With PET-OMat-S (machine-learned potential), we obtain for Rh4NiZnIn2 (No. 123) a bulk modulus B0 of 169 GPa.
With DFT-HSE06, we obtain for RbK2Br3 (No. 1) a volume per atom of 39.0 Å^3/atom.
With PET-OMAD-S (machine-learned potential), we obtain for Sr2Ag (No. 12) a Voigt–Reuss–Hill shear modulus of 9.42 GPa, a modulus of elasticity (Hill average) of 23.85 GPa, a Poisson's ratio from the Hill-averaged bulk and shear moduli of 0.265, a vL (polycrystal) of 2.663 km s⁻¹, a S-wave velocity of the polycrystalline material of 1.505 km s⁻¹ and an elastic Debye temperature θD of 148.7 K.
With PBEsol+DMFT, we obtain for substitutional Mg on the Fe site (site 1 of 3) in FeGa (No. 166) (1 out of 13) a maximum long-time d-shell magnetic moment in the paramagnetic phase of 1.448 μB and a largest unscreened (instantaneous) d-shell local moment of 2.130 μB.
Calculations on substitutional Au on the Ag site in Ba3MgAg2 (No. 123) (1 out of 8) with r2SCAN+SOC yield an electronic DOS in a window of about ±0.4 eV centered on the Fermi energy of 0.856 states/eV per atom.
Calculations on a neutral vacant C site (site 5 of 7) in TiHf5NbC7 (No. 8) (periodic cell with 42 atoms) with DFT-r2SCAN yield an electronic DOS in a window of about ±0.4 eV centered on the Fermi energy of 0.196 states/eV per atom.
Calculations on L12 Co3Pd (111) (d_slab = 8.3 Å) with AM05 (remark: doubtful: it includes the strain energy of another functional's geometry) yield an E_surf of 2.33 J/m^2.
With DFT-HSE06, we obtain for YIr3B2 (No. 191) a bulk modulus B0 of 271 GPa.